InMg₃Pt₂ [#65] was studied in r²SCAN, where its ε_2^inter(0.5 eV) equals 77, its ε_2^inter(0.75 eV) equals 57, its ε_2^inter(1 eV) equals 41, its ε_2^inter(1.25 eV) equals 30, its ε_2^inter(1.5 eV) equals 22 and its ε_2^inter(2 eV) equals 12.

Ta3V8W [P3m1] was studied in r²SCAN, where its ε_2^inter(0.5 eV) equals 57, its ε_2^inter(0.75 eV) equals 49, its ε_2^inter(1 eV) equals 47, its ε_2^inter(1.25 eV) equals 44, its ε_2^inter(1.5 eV) equals 41 and its ε_2^inter(2 eV) equals 38.